crystal  symmetry  case  theory  remark  result
fluorite-type nickel disilicide  -  under an applied pressure of 3 GPa  DFT-PBEsol  -  D(E) averaged from about 0.2 eV below to about 0.2 eV above EF 0.296 states/eV per atom; average Fermi velocity 6.530 10⁵ m/s
Pb₂CGe  R3m, No. 160  -  PBE+SOC  -  D(E) averaged from about 0.2 eV below to about 0.2 eV above EF 0.251 states/eV per atom; average Fermi velocity 4.996 10⁵ m/s
AuGa₂  P4/mmm, No. 123  -  DFT-PBEsol  -  D(E) averaged from about 0.2 eV below to about 0.2 eV above EF 0.317 states/eV per atom
NbWS₄  P6̄m2, No. 187  biaxially strained by +1.5% in the (0001) plane, cell otherwise fixed  PBE+D3(BJ)  -  D(E) averaged from about 0.2 eV below to about 0.2 eV above EF 0.441 states/eV per atom; total energy per atom referenced to zero strain 6.295 meV atom⁻¹; average in-plane stress (tensile positive) 3.908 GPa
ordered Si₂.₅Ge₀.₅C₂  P3m1, No. 156  under an applied pressure of 8 GPa  DFT (r2SCAN)  -  D(E) averaged from about 0.2 eV below to about 0.2 eV above EF 0.100 states/eV per atom
BaIn₄Sn₃  P4/mmm, No. 123  -  DFT (LDA)  -  D(E) averaged from about 0.2 eV below to about 0.2 eV above EF 0.478 states/eV per atom
RuCuAl₄  P4/mmm, No. 123  -0.75% isotropic strain within the (110) plane  DFT-PBEsol  -  D(E) averaged from about 0.2 eV below to about 0.2 eV above EF 0.342 states/eV per atom; total energy per atom referenced to zero strain 1.204 meV atom⁻¹; average in-plane stress (tensile positive) -1.560 GPa
ReSnS₄  -  2D sheet  DFT (r2SCAN)  -  D(E) averaged from about 0.2 eV below to about 0.2 eV above EF 0.574 states/eV per atom
ordered Sn₀.₅Ge₀.₅Se₂  P2/m, No. 10  -  PBE+D3(BJ)  doubtful  D(E) averaged from about 0.2 eV below to about 0.2 eV above EF 0.137 states/eV per atom
SrCu₂Ge₂  I4/mmm, No. 139  -  DFT-PBEsol  -  D(E) averaged from about 0.2 eV below to about 0.2 eV above EF 0.314 states/eV per atom; orientationally averaged unscreened plasma frequency 5.881 eV; in-plane Drude plasma frequency 5.356 eV; Drude ħω_p (c-axis component) 6.813 eV; (ρλ)_avg over directions 12.57 10⁻¹⁶ Ω m²; basal-plane ρλ 14.36 10⁻¹⁶ Ω m²
MoS2  -  sheet  DFT (r2SCAN)  -  D(E) averaged from about 0.2 eV below to about 0.2 eV above EF 0.450 states/eV per atom
HfRhGe  P-62m  +2% uniaxial strain along [0001]  DFT (r2SCAN)  -  D(E) averaged from about 0.2 eV below to about 0.2 eV above EF 0.520 states/eV per atom; total energy per atom referenced to zero strain 2.762 meV atom⁻¹; uniaxial stress (tension positive) 3.203 GPa
GaNi3  Pm-3m  -  DFT (LDA)  -  D(E) averaged from about 0.2 eV below to about 0.2 eV above EF 0.923 states/eV per atom; average Fermi velocity 2.399 10⁵ m/s; spin polarization ratio near the Fermi energy -40.56 %; largest local spin magnetic moment μ_spin 0.253 Bohr magnetons
NbMoCN  C2  -  DFT-PBEsol  -  D(E) averaged from about 0.2 eV below to about 0.2 eV above EF 0.171 states/eV per atom
Fe5CoPtNi  P4/mmm  -0.8% uniaxial strain along [010]  DFT-PBEsol  -  D(E) averaged from about 0.2 eV below to about 0.2 eV above EF 1.008 states/eV per atom; spin polarization ratio near the Fermi energy -39.88 %; largest local spin magnetic moment μ_spin 2.595 Bohr magnetons; total energy per atom referenced to zero strain 0.131 meV atom⁻¹; uniaxial stress (tension positive) -0.394 GPa
WC-type molybdenum monophosphide  -  -  DFT-PBE  -  D(E) averaged from about 0.2 eV below to about 0.2 eV above EF 0.413 states/eV per atom; average Fermi velocity 5.928 10⁵ m/s
TaNb₂N₃  Immm, No. 71  -  WC  -  D(E) averaged from about 0.2 eV below to about 0.2 eV above EF 0.447 states/eV per atom
Pd₂AgRu  Fm3̄m, No. 225  -  DFT-PBE  -  D(E) averaged from about 0.2 eV below to about 0.2 eV above EF 0.975 states/eV per atom; average Fermi velocity 2.064 10⁵ m/s; spin polarization ratio near the Fermi energy -52.35 %; largest local spin magnetic moment μ_spin 2.037 Bohr magnetons
AgAs₂  I4/mcm, No. 140  -  DFT (r2SCAN)  -  D(E) averaged from about 0.2 eV below to about 0.2 eV above EF 0.357 states/eV per atom
ordered Ta₀.₅Nb₀.₅Fe₂In  R3̄m, No. 166  +1.2% isotropic strain within the (0001) plane  revPBE  doubtful  D(E) averaged from about 0.2 eV below to about 0.2 eV above EF 0.243 states/eV per atom
NaCl-type scandium monoantimonide  -  -  DFT (LDA)  -  D(E) averaged from about 0.2 eV below to about 0.2 eV above EF 0.179 states/eV per atom; average Fermi velocity 7.047 10⁵ m/s
Pb₄SiC₃  P3m1, No. 156  under an applied pressure of 4 GPa  r2SCAN+rVV10  -  D(E) averaged from about 0.2 eV below to about 0.2 eV above EF 0.274 states/eV per atom
HfTiVN₃  I4mm, No. 107  +2.4% isotropic strain within the (001) plane  AM05  -  D(E) averaged from about 0.2 eV below to about 0.2 eV above EF 0.599 states/eV per atom
C54 titanium disilicide  Fddd, No. 70  uniaxial strain ε = -2% along [001]  DFT-PBEsol  -  D(E) averaged from about 0.2 eV below to about 0.2 eV above EF 0.348 states/eV per atom; total energy per atom referenced to zero strain 7.907 meV atom⁻¹; uniaxial stress (tension positive) -8.950 GPa